DFT results

Formula; Space group; System; Functional; Remark; Substitution energy E_sub [eV]
Sb2STe2; R-3m; arsenic replacing antimony (As(Sb)), site fraction 1/14; MACE-MPA-0+D3(BJ) (machine-learned potential); -; 0.46
Cd6Se5Te; Pm; zinc replacing cadmium (Zn(Cd)) (site 5 of 6), site fraction 1/12; HSE06; doubtful: it includes the strain energy of another functional's geometry; -0.08